Formula; Symmetry; Case; Method; Remark; Defect formation energy [eV]
Sn5S6Se4; P-3m1; neutral S vacancy (site 1 of 3), 45-atom cell, from the pure elements; r²SCAN+rVV10; -; 1.75
Ni3CuAl4; Im-3m; neutral Cu-on-Al antisite, 32-atom cell, from the pure elements; HSE06; doubtful: it includes the strain energy of another functional's geometry; 0.99
LiSbS2; R-3; neutral Cu interstitial, 48-site supercell, all Δμ = 0 relative to the elemental phases; PET-MAD-S 1.6 (machine-learned potential); -; -0.14
Mg3Ir2ZnSi2; P3m1; neutral Mg-on-Ir antisite (site 2 of 2), 32-atom cell, from the pure elements; TM; doubtful: it includes the strain energy of another functional's geometry; 3.26